{"formula": "La4BiSb", "sg": "I4mm", "xc": "PET-MAD-S 1.6 (machine-learned potential)", "min. optical phonon freq. at Γ (imag. as negative) [1/cm]": -59.84}
{"formula": "WSiC2", "sg": "P63mc", "xc": "GGA-PBEsol", "min. optical phonon freq. at Γ (imag. as negative) [1/cm]": 48.98}
{"formula": "NaCuCl2", "sg": "P3m1", "xc": "r²SCAN+D3(BJ)", "min. optical phonon freq. at Γ (imag. as negative) [1/cm]": 24.01}
{"formula": "TiNbSi4", "sg": "F222", "xc": "SevenNet-0 (machine-learned potential)", "min. optical phonon freq. at Γ (imag. as negative) [1/cm]": 144.7}
{"formula": "PdAuSn8", "sg": "C222", "xc": "GGA-PBEsol", "min. optical phonon freq. at Γ (imag. as negative) [1/cm]": 38.84}
{"formula": "InGaAlAs3", "sg": "P3m1", "xc": "GGA-PBEsol", "min. optical phonon freq. at Γ (imag. as negative) [1/cm]": 43.94}
{"formula": "InCu3O2", "sg": "R-3m", "xc": "GGA-PBE", "min. optical phonon freq. at Γ (imag. as negative) [1/cm]": 54.87}
{"formula": "GaAlAsSb", "sg": "R3m", "xc": "PET-OMAD-S (machine-learned potential)", "min. optical phonon freq. at Γ (imag. as negative) [1/cm]": 52.70}
{"formula": "ScInN2", "sg": "P4/mmm", "xc": "r²SCAN", "min. optical phonon freq. at Γ (imag. as negative) [1/cm]": 159.2}
{"formula": "HfTaSi2", "sg": "R-3m", "xc": "MACE-MPA-0 (machine-learned potential)", "min. optical phonon freq. at Γ (imag. as negative) [1/cm]": 98.40}
{"formula": "C2As2Te", "sg": "P-3m1", "xc": "PBE+D3(BJ)", "min. optical phonon freq. at Γ (imag. as negative) [1/cm]": 67.91}
{"formula": "CoCu", "sg": "R-3m", "xc": "MEAM (force field)", "min. optical phonon freq. at Γ (imag. as negative) [1/cm]": 124.8}